Crystal  Case  Theory  Remark  Shortest distance from the central lead atom to a ligand carbon atom [Å]  Longest Pb–C distance from the central atom to a ligand [Å]  Smallest ∠(C–Pb–C) [deg]  Widest C–Pb–C angle [deg]
gaseous PbMe4⁻  doublet, anion of: tetramethyllead  ωB97X-D3(BJ)  the ion is at best metastable  2.289  2.446  94  168